Formula, System, Functional, 2-atom average of the Ge net atomic charge (Bader) at 4.1 Å from the defect center [e], 2-atom average of the Ge net atomic charge (Bader) at 4.6 Å from the defect center [e], Bader charge of one Ge atom 5.1 Å from the defect center [e]
Ge-I, "complex formed by oxygen at an interstitial site and substitutional nitrogen (O(i)–N(Ge)), at the measured lattice, charge +1", DFT-r2SCAN, -0.01, -0.01, -0.01